First-principles data

[r2SCAN] BiGeO6Sb (P-31c) (remark: without LO-TO splitting): highest phonon wavenumber at q = 0 (without LO–TO splitting) = 702 cm⁻¹
[r2SCAN] DyIrSi (Pnma): average phonon frequency of the Dy atoms = 116 cm⁻¹, average phonon frequency of the Ir atoms = 110 cm⁻¹, average phonon frequency of the Si atoms = 306 cm⁻¹